Calculated properties

At the r²SCAN on HSE06 geometries level, Ga on Al's site next to Zr on Al's site in wurtzite AlN (space group P63mc) (charge 0, spin 1/2, about Cs symmetry, nucleus: N with 3 Al at 1.85 to 1.87 Å and 1 Zr at 2.14 Å, 2.14 Å from the atom with the most spin) (remark: in a test radical the isotropic part was over 25% off the all-electron value) shows a ¹⁴N Fermi contact hyperfine constant of 1.71 MHz and an axial part b of the ¹⁴N hyperfine interaction (A∥ = a_iso + 2b) of 1.90 MHz.